## amorphous InGaZnO4 of low density (5.24 g/cm³), O atom (bonded to 1 In and 2 Ga; 3.40 Å from the defect) at an O vacancy holding two H (charge +2; as one H on metal and a hydroxyl; the missing O was bonded to 2 Ga and 1 Zn; nearest metals Ga at 1.9 Å, Ga at 1.9 Å, Zn at 2.6 Å, In at 3.6 Å and Ga at 3.8 Å)
LAK on r²SCAN geometries results
remark: such values missed their lab check; a learned potential made the glass
electric quadrupole coupling constant C_Q of the O-17 nucleus: 2.87 MHz